{"compound": "clean (111) surface of iridium", "system": "S atom (in F3S; bonded to 3 F, and to Ir of the surface) of reacted SF6 (split into F3S (on Ir) and 3 × F (on Ir)), coverage 0.98 × 10¹⁴ cm⁻²", "method": "RPBE ΔSCF on r2SCAN+rVV10 geometries", "remark": "its lab check passed, but had no case like this; other products may be lower", "core-level S 2p3/2 binding energy (from the Fermi level, calibrated to one measured line) [eV]": 167.86}
{"compound": "uncovered (111) face of CoSi2 with a terminal silicon–cobalt–silicon trilayer", "system": "C atom (in C3H5O; bonded to 3 H and C) of reacted EtCOOH (split into C3H5O (on Co and Si) and OH (on Si)), coverage 0.91 × 10¹⁴ cm⁻²", "method": "r2SCAN ΔSCF on r2SCAN+rVV10 geometries", "remark": "not checked against measurements; other products may be lower", "core-level C 1s binding-energy shift (relative to C bonded to 3 H and C in gaseous EtCOOH, after adding the adsorbate-free surface's work function) [eV]": -1.25, "initial-state part of the C 1s shift (relative to C bonded to 3 H and C in gaseous EtCOOH, after adding the adsorbate-free surface's work function) [eV]": 0.80, "final-state (screening) part of the C 1s shift (relative to C bonded to 3 H and C in gaseous EtCOOH, after adding the adsorbate-free surface's work function) [eV]": -2.05}